DFT results

| compound | space group | case | method | result |
|---|---|---|---|---|
| ordered Sn0.2Ge0.8S0.4Te0.6 | Cm, #8 | - | r²SCAN | theoretical direct gap Eg,dir 0.604 eV |
| Te4AsP3Se2 | Cm, #8 | - | r2SCAN+D3(BJ) | average bond length from As to its 6 closest atoms 2.779 Å; average bond length from P to its 6 closest atoms 2.764 Å |
| ordered CsK0.5Rb0.5AuP | Pm, #6 | pressurized to 8 GPa | SevenNet-l3i5 (machine-learned potential) | volume 26 Å^3/atom |
| TiMgNa2Te4 | P2/m, #10 | - | GGA-PBEsol | incompressibility 34 GPa |
| ordered Mg0.5Zn0.5Se | P-4m2, #115 | pressurized to 2 GPa | r²SCAN | cell parameter a 4.050 Å; unit-cell edge length c 5.769 Å; crystallographic density Dx 4.346 g/cc; avg. NN distance rNN 2.467 Å; minimum distance from Se to its nearest neighbors 2.447 Å; distance from Se to its farthest first-shell neighbor 2.527 Å |
| Al4Co5Si | P4/mmm, #123 | - | GGA-PBEsol | vt (polycrystal) 4.044 km s⁻¹; Debye temperature (elastic) 601.4 K |
| Zn2CuTa3 | P4/mmm, #123 | - | PET-OMat-S (machine-learned potential) | E_form 0.0 eV per atom |
| AuAgY2Te | P-6m2, #187 | pressurized to 3 GPa | GGA-PBEsol | lowest ω_opt(Γ) (< 0 if imaginary) 43.11 1/cm |